First-principles data

Within r2SCAN, YZnSn in No. 194 is found to have a rigidity modulus of 49.0 GPa, a Young's modulus (Y) of 119 GPa, a Poisson's ratio of 0.22, a density of 6.53 g/cm3, a bulk modulus of 68.2 GPa and an A_U of 0.44.
Ca3MgRh in No. 12 was studied in r2SCAN, where its rigidity modulus equals 14.4 GPa, its Young's modulus (Y) equals 37.3 GPa, its Poisson's ratio equals 0.30, its density equals 2.85 g/cm3, its bulk modulus equals 30.4 GPa and its A_U equals 1.3.
Within r2SCAN, Mn6GeSi in No. 38 is found to have a rigidity modulus of 69.7 GPa, a Young's modulus (Y) of 169 GPa, a Poisson's ratio of 0.21, a density of 6.81 g/cm3, a bulk modulus of 97.3 GPa and an A_U of 0.30.
Within r2SCAN+rVV10, Y4GaSbTe2 in No. 10 is found to have a rigidity modulus of 35.7 GPa, a Young's modulus (Y) of 89.8 GPa, a Poisson's ratio of 0.26, a density of 5.83 g/cm3, a bulk modulus of 61.9 GPa and an A_U of 1.4.
YPt4In in No. 216 was studied in r2SCAN, where its rigidity modulus equals 58.5 GPa, its Young's modulus (Y) equals 158 GPa, its Poisson's ratio equals 0.35, its density equals 15 g/cm3, its bulk modulus equals 178 GPa and its A_U equals 0.52.
Within r2SCAN, Na4ZnP6O18·6H2O in No. 2 is found to have a rigidity modulus of 17.7 GPa, a Young's modulus (Y) of 44.9 GPa, a Poisson's ratio of 0.27, a density of 2.35 g/cm3, a bulk modulus of 31.7 GPa and an A_U of 0.58.
Within r2SCAN, CaPtIn4 in No. 63 is found to have a rigidity modulus of 29.7 GPa, a Young's modulus (Y) of 77.5 GPa, a Poisson's ratio of 0.31, a density of 8.14 g/cm3, a bulk modulus of 66.5 GPa and an A_U of 0.81.
Within r2SCAN, Ag2HgSiSe2S2 in Fmm2 is found to have a rigidity modulus of 15.0 GPa, a Young's modulus (Y) of 41.3 GPa, a Poisson's ratio of 0.38, a density of 5.73 g/cm3, a bulk modulus of 55.0 GPa and an A_U of 0.80.
Within r2SCAN, Y4Al4O11 in P1 is found to have a rigidity modulus of 114 GPa, a Young's modulus (Y) of 283 GPa, a Poisson's ratio of 0.25, a density of 5.23 g/cm3, a bulk modulus of 184 GPa and an A_U of 0.33.
Ca3Ga2N4 in C2/c was studied in r2SCAN, where its rigidity modulus equals 71.2 GPa, its Young's modulus (Y) equals 178 GPa, its Poisson's ratio equals 0.25, its density equals 4.27 g/cm3, its bulk modulus equals 116 GPa and its A_U equals 0.46. As measured, it has a density of 4.211 g/cm³ (α, monoclinic, X-ray density).
Pt5Ge2 in No. 123 was studied in r2SCAN, where its rigidity modulus equals 68.1 GPa, its Young's modulus (Y) equals 185 GPa, its Poisson's ratio equals 0.36, its density equals 16.9 g/cm3, its bulk modulus equals 215 GPa and its A_U equals 0.70.
Within r2SCAN+rVV10, Ba3Mg2P4 in No. 12 is found to have a rigidity modulus of 31.7 GPa, a Young's modulus (Y) of 78.2 GPa, a Poisson's ratio of 0.23, a density of 3.97 g/cm3, a bulk modulus of 48.7 GPa and an A_U of 0.27.
Within r2SCAN, Ag2BeSiS4 in I-4 is found to have a rigidity modulus of 23.5 GPa, a Young's modulus (Y) of 63.7 GPa, a Poisson's ratio of 0.36, a density of 4.14 g/cm3, a bulk modulus of 73.8 GPa and an A_U of 0.49.
Within r2SCAN, Cu2ZnSiTe2Se2 in Fmm2 is found to have a rigidity modulus of 29.0 GPa, a Young's modulus (Y) of 75.4 GPa, a Poisson's ratio of 0.30, a density of 5.53 g/cm3, a bulk modulus of 62.5 GPa and an A_U of 0.74.
Within r2SCAN, Tb(SeO3)Cl in No. 62 is found to have a rigidity modulus of 21.4 GPa, a Young's modulus (Y) of 55.1 GPa, a Poisson's ratio of 0.29, a density of 4.74 g/cm3, a bulk modulus of 33.0 GPa and an A_U of 6.0.
Within r2SCAN, RuIrB2 in No. 187 is found to have a rigidity modulus of 121 GPa, a Young's modulus (Y) of 323 GPa, a Poisson's ratio of 0.34, a density of 12.6 g/cm3, a bulk modulus of 323 GPa and an A_U of 1.9.
Y5Se6 in No. 12 was studied in r2SCAN+rVV10, where its rigidity modulus equals 42.6 GPa, its Young's modulus (Y) equals 106 GPa, its Poisson's ratio equals 0.24, its density equals 5.47 g/cm3, its bulk modulus equals 68.3 GPa and its A_U equals 1.2.
Within r2SCAN, Mn3Pd3Pt2 in No. 65 is found to have a rigidity modulus of 70.6 GPa, a Young's modulus (Y) of 186 GPa, a Poisson's ratio of 0.31, a density of 12.3 g/cm3, a bulk modulus of 167 GPa and an A_U of 1.0.
SrNiGeN in No. 129 was studied in r2SCAN, where its rigidity modulus equals 48.3 GPa, its Young's modulus (Y) equals 126 GPa, its Poisson's ratio equals 0.30, its density equals 5.94 g/cm3, its bulk modulus equals 103 GPa and its A_U equals 0.25.
Y2Au4Zn5 in No. 69 was studied in r2SCAN, where its rigidity modulus equals 43.9 GPa, its Young's modulus (Y) equals 116 GPa, its Poisson's ratio equals 0.32, its density equals 10.4 g/cm3, its bulk modulus equals 107 GPa and its A_U equals 0.28.
ScNbO4 in C2/c was studied in r2SCAN, where its rigidity modulus equals 54.6 GPa, its Young's modulus (Y) equals 148 GPa, its Poisson's ratio equals 0.35, its density equals 5.09 g/cm3, its bulk modulus equals 157 GPa and its A_U equals 2.6.
Within r2SCAN, Ba3Al2Si4 in No. 12 is found to have a rigidity modulus of 41.3 GPa, a Young's modulus (Y) of 98.8 GPa, a Poisson's ratio of 0.20, a density of 3.98 g/cm3, a bulk modulus of 53.3 GPa and an A_U of 0.08.
Ag2BeSiTe4 in No. 82 was studied in r2SCAN+rVV10, where its rigidity modulus equals 19.7 GPa, its Young's modulus (Y) equals 52.6 GPa, its Poisson's ratio equals 0.33, its density equals 5.74 g/cm3, its bulk modulus equals 52.6 GPa and its A_U equals 0.78.
BaAu3Ga in I4mm was studied in r2SCAN, where its rigidity modulus equals 14.0 GPa, its Young's modulus (Y) equals 39.5 GPa, its Poisson's ratio equals 0.41, its density equals 11.2 g/cm3, its bulk modulus equals 69.3 GPa and its A_U equals 2.0.